First-principles data

LAK on r2SCAN geometries gives InAlP2 (P-4m2) with Si on 3.12% of the In sites (3.4×10²⁰ cm⁻³) (ordered alloy, periodic array of neutral dopants, at the undoped r2SCAN lattice, no spin-orbit coupling) (remark: not checked against measurements) a Fermi level position above the conduction band edge of the undoped host in the rigid-band approximation (RBA) at the same electron count of 0.172 eV and a DOS(EF) of the pristine host under equivalent rigid-band electron doping of 3.7e+21 per eV per cm³.
r2SCAN on HSE06 geometries gives a vacancy–F defect pair (V_O–F_O) in HfSiO4 [I41/amd] (charge -2, spin 1/2, about Cs symmetry, nucleus: Hf with 6 O at 2.09 to 2.33 Å and 1 F at 2.23 Å, 3.4 Å from the atom with the most spin) a site spin magnetisation (Voronoi-cell integration) of 0.025 electrons.
r2SCAN gives the 108 O atoms in non-crystalline In-Ga oxide of metal composition In:Ga = 1:5 (defect-free, quenched sample 7) (remark: such values missed their lab check; a learned potential made the glass) a site-averaged absolute value of C_Q for ¹⁷O (all O sites) of 4.78 MHz, an average absolute nuclear quadrupole coupling constant (C_Q) of ¹⁷O for the 89 sites with 3-fold metal coordination of 5.18 MHz and an average absolute nuclear quadrupole coupling constant (C_Q) of ¹⁷O for the 19 sites with 4-fold metal coordination of 2.90 MHz.
RPBE//r2SCAN+rVV10 gives the reaction O-H* + TiF4 → O-TiF3* + HF (first ligand exchange) on hydroxylated monoclinic HfO2(-111), with 2.3 terminal OH and 2.3 bridging OH per nm² (1.31 nm² cell) (remark: not checked against measurements) an adsorption energy prior to reaction (negative values indicate binding) of -1.12 eV, an E(separated products) − E(separated reactants) of -0.54 eV, a reaction energy ΔEr before product desorption, referenced to the separated reactants of -0.72 eV and an energy change on desorption of the product molecule (adsorbed → gas) of 0.18 eV.
rev-vdW-DF2 predicts that Mg_3/SiO2(101) (α-cristobalite, 2.4 OSiMe3 nm⁻², 2.4 OH nm⁻²) (lowest form found, unreacted with the surface) (remark: the same calculation in r2SCAN+rVV10 missed its lab check; an atom lies within the surface; may include a change of the surface itself; includes the cost of raising sunken adatoms to the surface) has an energy gain per atom on clustering of isolated adatoms (positive if clustering is favorable) of 0.12 eV and a ΔE for detaching one adatom to infinite separation on the surface of 0.32 eV.
r2SCAN+rVV10 predicts that a C atom (in C8H26HfN4; bonded to 3 H and N; one of 8 alike) of reacted Hf(NMe2)4 (turned into C8H26HfN4 (with H2 from the slab, on O)) on OH-terminated AlN(0001) with H2O replacing OH on one in four of the top Al atoms (coverage 1.00 per nm²) (remark: the slab has an unscreened polarization field; the surface is metastable, as it has a lower form; other products may be lower) has a shortest C–H bond length of 1.09 Å, a largest bond length d(C–H) of 1.10 Å, a d(C–N) of 1.45 Å and a height above the topmost non-hydrogen atom of the adsorbate-free surface of 5.1 Å.
rev-vdW-DF2 predicts that the band of the O-H stretch of OH bonded to three La (2 modes per cell) at the reacting site before the step O-H* + SiMe3(NMe2) → O-SiMe3* + HNMe2 on hydroxylated hexagonal La2O3(0001) at a coverage of 10.0 OH per nm² (1.2 nm² cell) (remark: one of several forms of this termination) has an average length of the stretching bonds of 0.972 Å.
r2SCAN predicts that an In atom (with a share of the trapped electrons; neighbours O at 2.14, 2.14, 2.23, 2.56 and 2.62 Å; nearest metal In at 3.05 Å; 1.74 Å from the defect) at an O vacancy with one H 2.0 Å away (charge -1; as H on metal; the missing O was bonded to 3 In; the metals nearest to the vacant site are In at 1.7 Å, In at 1.7 Å, In at 2.2 Å, Ga at 3.6 Å and Ga at 3.6 Å) in amorphous In-Ga-Zn oxide (In:Ga:Zn = 3:1:2) (remark: such values missed their lab check, which had only other elements; a learned potential made the glass; metals trap two of the electrons, and in HSE06 such forms are almost never as stable as charge +1; the sign means little, as η is near 1) has a ¹¹⁵In NMR quadrupolar coupling parameter C_Q of -202 MHz and an EFG asymmetry parameter η of 0.97.
rev-vdW-DF2 gives Al(CH3CH(CH2)CH3)3 adsorbed on Al/Ni-terminated NiAl(110) precovered with 1.8 PF3 per nm² (1.64 nm² cell) (remark: an adsorbed state may be short-lived) a minimum adsorbate–surface Al–Ni distance of 2.60 Å, a shortest Al(adsorbate)–Al(surface) bond length of 2.74 Å, a minimum adsorbate–surface C–Al distance of 2.19 Å, a d_max(Al-C) within the adsorbate of 2.31 Å and a maximum C–C bond distance in the adsorbate of 1.55 Å.
ωB97M-V/C-PCM//B3LYP-D4 gives the cleavage of the Ge–Ge bond in Ge(GeH3)(OH)F-GeH3 (Ge cluster model) by F⁻ in aqueous solution (3 further explicit waters, etchant at 1 mol/L, an alternative to the lowest path found, associative path) (remark: this method missed its lab check; rough, as a constrained structure stands in for a saddle; ωB97M-V's barriers for Ge and SiGe are far above those from measured etch rates) a Δ‡G at 25 °C (greatest increase from the reactants or any preceding local minimum) of 111.7 kJ/mol.
r2SCAN gives an N vacancy with added F near the interface of Si3N4 on the polar faces of GaN (3.9 Å into the GaN from interface 1, the Ga face, (0001), of GaN against Si3N4) (remark: one site in one model; not checked against measurements) a F binding energy, EF at the valence band top of GaN, reference interstitial F 4.9 Å into GaN, positive when bound of 5.83 eV, an E_bind(F) w.r.t. F_i 4.9 Å into GaN, positive if bound, EF = E_midgap of GaN of 4.38 eV and a ΔEb (positive if bound) with respect to F_i 4.9 Å deep in the GaN, EF = E_CBM(GaN) of 2.65 eV.
r2SCAN gives a substitutional ruthenium impurity at the Σ5 (310)[001] symmetric tilt grain boundary in face-centered cubic copper (one Ru atom per 0.20 nm² of boundary, pulled along its normal at 0 K with the lateral lattice held, 40-site bicrystal 3.6 Å across at its narrowest with boundaries 12 Å apart, strain counted from the clean bicrystal's length) a distance between the Cu-Ru neighbours that the load stretches most (at 0% strain) of 2.88 Å and a radius of the largest cavity at a strain of 0%, from its centre to the nearest nucleus of 2.0 Å.